Simulation summary

At the PBEsol level, the band of the antisymmetric N-C stretch of CH3 bonded to N (3 modes per cell) at the reacting site after the step Mg-O-H* + Hf(NMe2)4 → Mg-O-Hf(NMe2)3* + HNMe2 (earlier: MgCp2 binds at O-H and loses Cp as CpH, then H2O replaces the grafted group's Cp with OH, releasing CpH) on hydroxylated α-cristobalite SiO2(101) (single silanols, 4.9 OH/nm²) (slab model with a cell area of 1.6 nm²) (remark: such values missed their lab check in r2SCAN+rVV10; the product may have lower forms) shows an ω_harm (intensity-weighted mean) of 1166 1/cm.